First-principles data

BeCd₃Te₄ in P4̄3m | HSE06 hybrid DFT | calculated least direct gap: 2.10 eV | calculated band gap with spin-orbit coupling: 1.80 eV